Q: What does BEEF-vdW give for Zn3Cd2S4Se in P1 (remark: doubtful: it includes the strain energy of another functional's geometry)?
A: The E_mix (ref. Cd5S4Se and Zn5S4Se, both I-4) is 8.405 meV/atom.